{"formula": "Ir3VCa2", "sg": "P6_3/mmc", "case": "Mo_V, 1 out of 6", "xc": "DFT (PBEsol)", "substitution energy [eV]": 0.48}
{"formula": "zinc silicate phase II", "case": "C_Zn, 1 out of 8", "xc": "r2SCAN meta-GGA", "substitution energy [eV]": 7.09}
{"formula": "Ni3AuInBi", "sg": "P3m1", "case": "Hg substituting for In, 1 in 6", "xc": "r²SCAN+rVV10", "substitution energy [eV]": 0.65}
{"formula": "Ga3Sc5", "sg": "C2/m", "case": "Y_Sc (site 3 of 4), 1 out of 20", "xc": "DFT (PBEsol)", "substitution energy [eV]": 0.03}